First-principles data

formula; case; functional; remark; free-surface segregation energy from a substitutional site in bulk Al3Sc (negative if bound) (solute on the Al3Sc fracture surface) [eV]
Ti replacing Al at the coincidence-site interface joining the (111) face of Al₃Sc to the N-terminated (0001̄) face of wurtzite AlN; solute coverage 1 atom per 1.16 nm², 4:13 coincidence cell, 13.9° rotation, AlN strained 3.2% and 3.2%; r²SCAN; "not checked against measurements; an idealized interface, with no sites tried inside the AlN; the conductor would break within itself first; the fracture surfaces are metastable"; -0.50
Ti on the Sc site at the coincidence interface between Al₃Sc(111) and Ta-terminated TaN(0001) in the WC structure; solute coverage 1 atom per 0.87 nm², 1:4 coincidence cell, 0° rotation, TaN strained -1.6% and -1.6%; r²SCAN; "not checked against measurements; an idealized interface, with no sites tried inside the TaN; the host has moments that may be an artifact; the conductor would break within itself first"; -0.24